P-4m2 AlInAs2 (001) [zincblende (100)] covered by Fm-3m NaCl (100) by r2SCAN+rVV10 -> work of separation 0.265 J/m², shortest distance across 2.83 Å, interface dipole -0.757 eV
R-3m Sb (0001) contact on I4/mmm PbF4 (001) by r2SCAN+rVV10 with HSE06 band edges (remark: this method failed a lab check: a barrier's change between two metals on one substrate) -> electron barrier -0.0980 eV, hole barrier 3.85 eV